First-principles data

Q: What does HSE06 give for LiSiS (space group P-3m1)?
A: The net magnetic moment μ is 0.00 μ_B/atom.

Q: What does r²SCAN+rVV10 give for Sr3Cd6Sb4P2 (space group C2/m)?
A: The V/N is 28.0 Å^3/atom.

Q: What does r²SCAN give for KLu2F7 (space group Cmmm)?
A: The total (electronic + ionic) dielectric constant is 11.0.

Q: What does r²SCAN give for SrPt2P (space group P6222)?
A: The net magnetic moment μ is 0.00 μ_B/atom.